DFT results

## Cu₃AlGa₂O₆ (space group C2/m)
DFT-PBEsol results
remark: doubtful
directional harmonic mean hole mass ⟨1/m_h*⟩⁻¹: 1.673 m₀

## rock-salt magnesium oxide, under uniaxial strain of +1.6% in the [001] direction, other dimensions fixed
rev-vdW-DF2 results
directional harmonic mean hole mass ⟨1/m_h*⟩⁻¹: 0.849 m₀
elastic strain energy: 2.022 meV per atom
uniaxial tensile stress (negative in compression): 4.172 GPa

## AlBN₂ (space group P4̄m2), [001]–[100] shear strain: +4.5%
DFT (LDA) results
directional harmonic mean hole mass ⟨1/m_h*⟩⁻¹: 1.263 m₀

## YScIn2N4 (space group R-3m)
DFT-r2SCAN results
directional harmonic mean hole mass ⟨1/m_h*⟩⁻¹: 0.625 m₀